Simulation summary

Q: What does RPBE give for a (11-20) surface slab of CoAg (about 8 Å thick, with palladium in place of the outermost silver)?
A: The D(E) averaged from about 0.2 eV below to about 0.2 eV above EF is 1.057 states/eV per atom, the spin polarisation near the Fermi level is -76.44 % and the maximum atom-resolved spin moment is 1.934 Bohr magnetons.

Task: estimate the MACE-MPA-0 (machine-learned potential) result for Mg4S3Te (Amm2).
Answer: Debye temperature from elastic wave velocities 267.1 K